A Ga atom (bonded to 4 O; 3.81 Å from the defect) at an O vacancy (charge +2; the missing O was bonded to 1 In and 2 Ga; nearest metals Ga at 2.3 Å, In at 2.3 Å, Ga at 2.8 Å, Ga at 3.2 Å and Ga at 3.2 Å) in amorphous In-Ga-Zn oxide (In:Ga:Zn = 1:3:2) was studied in HSE06 on r²SCAN geometries (remark: such values missed their lab check; a learned potential made the glass; the sign means little, as η is near 1), where its quadrupole interaction constant C_Q of the ⁷¹Ga nucleus equals 18.8 MHz. A Ga atom (bonded to 4 O; 3.09 Å from the defect) at interstitial H (charge -1; as H on metal; nearest metals Ga at 1.7 Å, In at 2.0 Å, In at 2.7 Å, Ga at 3.1 Å and Ga at 3.1 Å) in a-InGaZnO4 obtained at a quenching rate of 270 K ps⁻¹ was studied in LAK on r²SCAN geometries (remark: such values missed their lab check; a learned potential made the glass; usually not the lowest form at this charge), where its quadrupole interaction constant C_Q of the ⁷¹Ga nucleus equals 14.9 MHz. A Ga atom (bonded to 4 O; 3.72 Å from the defect) at an O vacancy holding one H (charge +1; as H on metal; the missing O was bonded to 3 Ga; nearest metals Ga at 1.7 Å, Ga at 1.9 Å, Ga at 2.1 Å, Ga at 3.3 Å and Ga at 3.4 Å) in amorphous form of Ga2O3 was studied in LAK on r²SCAN geometries (remark: such values missed their lab check; a learned potential made the glass), where its quadrupole interaction constant C_Q of the ⁷¹Ga nucleus equals 30.4 MHz. A Ga atom (bonded to 4 O; 3.68 Å from the defect) at interstitial H (charge -1; as a hydroxyl; nearest metals Zn at 2.4 Å, Zn at 2.6 Å, In at 2.7 Å, In at 2.7 Å and Zn at 2.8 Å) in amorphous In-Ga-Zn oxide (In:Ga:Zn = 2:1:3) was studied in LAK on r²SCAN geometries (remark: such values missed their lab check; a learned potential made the glass; it may ionize in a larger cell; metals trap two of the electrons, and in HSE06 such forms are almost never as stable as charge +1; includes a lasting rearrangement of the glass), where its quadrupole interaction constant C_Q of the ⁷¹Ga nucleus equals 20.6 MHz. A Ga atom (bonded to 4 O at 1.81 to 1.93 Å) in amorphous oxide with a metal composition of In:Ga:Zn = 1:3:6 (quenched, defect-free, sample ID 3) was studied in LAK on r²SCAN geometries (remark: such values missed their lab check; a learned potential made the glass), where its quadrupole interaction constant C_Q of the ⁷¹Ga nucleus equals 23.2 MHz. A Ga atom (bonded to 4 O; 2.56 Å from the defect) at an O vacancy (charge +2; the missing O was bonded to 1 In, 1 Ga and 2 Zn; nearest metals Zn at 2.1 Å, In at 2.5 Å, Ga at 2.6 Å, Zn at 2.7 Å and Zn at 3.5 Å) in amorphous oxide with a metal composition of In:Ga:Zn = 4:2:3 was studied in r2SCAN (remark: such values missed their lab check; a learned potential made the glass; includes a lasting rearrangement of the glass), where its quadrupole interaction constant C_Q of the ⁷¹Ga nucleus equals 26.3 MHz and its electric-field-gradient (EFG) asymmetry η equals 0.71. A Ga atom (bonded to 5 O at 1.83 to 2.22 Å) in amorphous InGaO_x (In/Ga = 1/1) (quenched, defect-free, sample ID 2) was studied in LAK on r²SCAN geometries (remark: such values missed their lab check; a learned potential made the glass), where its quadrupole interaction constant C_Q of the ⁷¹Ga nucleus equals 15.5 MHz. Within LAK on r²SCAN geometries, a Ga atom (bonded to 5 O; to 6 O without the defect; 2.16 Å from the defect) at an O vacancy holding one H (charge -1; as H on metal; the missing O was bonded to 4 Ga; nearest metals Ga at 1.7 Å, Ga at 2.0 Å, Ga at 2.2 Å, Ga at 2.2 Å and Ga at 3.3 Å) in amorphous In-Ga oxide (In:Ga = 1:2) (remark: such values missed their lab check; a learned potential made the glass; it may ionize in a larger cell; metals trap two of the electrons, and in HSE06 such forms are almost never as stable as charge +1) is found to have a quadrupole interaction constant C_Q of the ⁷¹Ga nucleus of -18.7 MHz. Within r2SCAN, a Ga atom (bonded to 4 O at 1.83 to 1.93 Å) in amorphous oxide with a metal composition of In:Ga:Zn = 3:1:1 (quenched, defect-free, sample ID 1) (remark: such values missed their lab check; a learned potential made the glass) is found to have a quadrupole interaction constant C_Q of the ⁷¹Ga nucleus of -16.9 MHz and an electric-field-gradient (EFG) asymmetry η of 0.55. Within r2SCAN, a Ga atom (neighbours O at 1.83, 1.86 and 1.89 Å; H at 1.56 Å; nearest metal Zn at 2.99 Å; 1.56 Å from the defect) at interstitial H (charge -1; as H on metal; nearest metals Ga at 1.6 Å, Ga at 2.5 Å, In at 2.7 Å, Ga at 2.9 Å and Ga at 3.4 Å) in amorphous In-Ga-Zn oxide (In:Ga:Zn = 1:4:1) (remark: such values missed their lab check; a learned potential made the glass; usually not the lowest form at this charge) is found to have a quadrupole interaction constant C_Q of the ⁷¹Ga nucleus of -20.7 MHz and an electric-field-gradient (EFG) asymmetry η of 0.79. Within r2SCAN, a Ga atom (bonded to 4 O; 2.38 Å from the defect) at interstitial H (charge -1; as H on metal; nearest metals Ga at 1.6 Å, Ga at 2.0 Å, Ga at 2.4 Å, In at 3.1 Å and Ga at 3.2 Å) in amorphous InGaO_x (In/Ga = 1/5) (remark: such values missed their lab check; a learned potential made the glass; usually not the lowest form at this charge; the sign means little, as η is near 1) is found to have a quadrupole interaction constant C_Q of the ⁷¹Ga nucleus of 18.2 MHz and an electric-field-gradient (EFG) asymmetry η of 0.96. A Ga atom (bonded to 4 O; to 5 O without the defect; 3.54 Å from the defect) at an O vacancy (charge +2; the missing O was bonded to 2 In and 1 Ga; nearest metals Ga at 1.8 Å, In at 2.5 Å, In at 2.6 Å, In at 2.9 Å and In at 3.4 Å) in amorphous InGaO_x (In/Ga = 2/1) was studied in HSE06 on r²SCAN geometries (remark: such values missed their lab check; a learned potential made the glass; includes a lasting rearrangement of the glass), where its quadrupole interaction constant C_Q of the ⁷¹Ga nucleus equals 19.1 MHz. A Ga atom (bonded to 4 O; 3.31 Å from the defect) at an O vacancy (charge +2; the missing O was bonded to 2 Ga and 1 Zn; nearest metals Zn at 2.0 Å, Ga at 2.2 Å, Ga at 2.3 Å, Ga at 2.5 Å and Ga at 3.3 Å) in amorphous oxide with a metal composition of In:Ga:Zn = 2:1:1 was studied in HSE06 on r²SCAN geometries (remark: such values missed their lab check; a learned potential made the glass), where its quadrupole interaction constant C_Q of the ⁷¹Ga nucleus equals 12.0 MHz. A Ga atom (bonded to 4 O at 1.84 to 1.88 Å) in amorphous oxide with a metal composition of In:Ga:Zn = 2:2:1 (quenched, defect-free, sample ID 2) was studied in HSE06 on r²SCAN geometries (remark: such values missed their lab check; a learned potential made the glass), where its quadrupole interaction constant C_Q of the ⁷¹Ga nucleus equals 9.4 MHz. Within LAK on r²SCAN geometries, a Ga atom (bonded to 4 O; 3.26 Å from the defect) at an O vacancy (charge 0; the missing O was bonded to 1 Ga and 2 Zn; nearest metals Ga at 1.6 Å, Zn at 1.6 Å, Zn at 1.7 Å, Zn at 3.2 Å and Ga at 3.3 Å) in amorphous GaZnO_x (Ga/Zn = 1/5) (remark: such values missed their lab check; a learned potential made the glass) is found to have a quadrupole interaction constant C_Q of the ⁷¹Ga nucleus of 26.3 MHz.